Computed values

## Al3GaTi3Zr (space group Pm, monoclinic)
PBE results
mean bond length at the Ti site for 12-fold coordination: 2.867 Å
mean bond length at the Zr site for 12-fold coordination: 2.925 Å

## Ti3Co4Al5 (space group Pm)
PBEsol results
mean bond length at the Ti site for 12-fold coordination: 2.663 Å